DFT results

DFT (r2SCAN) predicts that the (30-32)[1-210] symmetric tilt grain boundary in hcp Zr (remark: not checked against measurements; r2SCAN puts another bulk phase lower; a lower structure may exist; may depend on the cell's size) has a work of separation of 2.94 J/m².

transition-state theory on r²SCAN+rVV10 predicts that the reaction HfCl4 → HfCl3* + Cl* at a full inhibitor layer of ethanethiol (bound by EtSH + OH* → C2H5S* + H2O; 3.3 per nm²) on OH-terminated amorphous HfO₂ (6.7 OH nm⁻²) (1.19 nm² cell, gas at 10 Pa) (remark: not checked against measurements; from a constrained structure, not a true saddle; one patch of a glass that a learned potential made; the product can fall back, so it assumes a further step that takes 1 s; the top may be a constrained point on the way into the layer; with estimated vibrations) has a log10 of the net rate per site in s⁻¹, ignoring competing reactions (150 °C) of -2.1, a log10 of the net rate per site in s⁻¹, ignoring competing reactions (250 °C) of -2.2 and a log10 of the net rate per site in s⁻¹, ignoring competing reactions (350 °C) of -3.9.

r²SCAN+rVV10 predicts that a free-standing (010) slab of polar orthorhombic (Pca21) Hf₀.₅Zr₀.₅O₂ with 8 cation layers (polar axis c, Hf and Zr in alternate planes, bare) (remark: not checked against measurements) has a mean bond length in cation layer 1 (counted from the surface, mean of both faces) of 2.080 Å, a mean bond length in cation layer 2 (counted from the surface, mean of both faces) of 2.136 Å, a mean bond length in cation layer 3 (counted from the surface, mean of both faces) of 2.144 Å and a mean bond length in cation layer 4 (counted from the surface, mean of both faces) of 2.140 Å.

a mean-field microkinetic model on r²SCAN+rVV10//rev-vdW-DF2 (worse than guessing on published processes) predicts that TaSi₂-on-TaSi₂(101̄2) thermal ALD (Si-terminated starting surface, TaI₅ pulse, then Si₂Cl₆ pulse, then H₂ pulse) (doses: 10 Pa for 2 s then 100 Pa for 10 s then 100 Pa for 10 s, with 5 s purges) (remark: this model missed its lab check; growth from the precursor alone may be false; etching; that may be false, as this functional puts deposition too far uphill) has a net Si growth per cycle (300 °C) of -0.40 atoms/nm² and a net Ta growth per cycle (300 °C) of -0.20 atoms/nm².